| crystal | space group | functional | volume [Å^3/atom] |
|---|---|---|---|
| Ta6PdAl | Pm-3 | r2SCAN+rVV10 | 17.1 |